{"formula": "Ga2PSb", "sg": "P1", "case": "neutral Sb vacancy (site 1 of 3), 24-atom cell, from the pure elements", "xc": "optPBE-vdW", "remark": "doubtful: it includes the strain energy of another functional's geometry", "formation energy [eV]": 1.68}
{"formula": "trigonal ZrNbCGe", "sg": "No. 164", "case": "neutral Nb_Ge, 32-atom cell, from the pure elements", "xc": "HSE06", "remark": "doubtful: it includes the strain energy of another functional's geometry", "formation energy [eV]": 2.89}
{"formula": "monoclinic HgTeSe₂", "sg": "No. 12", "case": "neutral Hg_Te, 36-atom cell, from the pure elements", "xc": "MS0", "remark": "doubtful: it includes the strain energy of another functional's geometry", "formation energy [eV]": -0.09}
{"formula": "AuCu5Sn4Bi2", "sg": "P3m1", "case": "neutral Bi vacancy (next to 6 Cu), 36-atom cell, from the pure elements", "xc": "PBEsol", "formation energy [eV]": 1.65}
{"formula": "NbMoS2Se2", "sg": "Imm2", "case": "neutral Nb vacancy (next to 4 S and 2 Se), 24-atom cell, from the pure elements", "xc": "r2SCAN+rVV10", "formation energy [eV]": 5.45}
{"formula": "Ni8Ge3Si", "sg": "Imm2", "case": "neutral Ni vacancy (site 2 of 5), 36-atom cell, from the pure elements", "xc": "MACE-MPA-0 (machine-learned potential)", "formation energy [eV]": 0.37}
{"formula": "monoclinic TaMo₄Si₃", "sg": "No. 15", "case": "neutral V_Ta, 32-atom cell, from the pure elements", "xc": "PBEsol", "formation energy [eV]": 1.49}
{"formula": "tetragonal La₂Pt₄AuSn₃", "sg": "No. 115", "case": "neutral V_Sn (5-fold site), 30-atom cell, from the pure elements", "xc": "PBEsol", "formation energy [eV]": 2.35}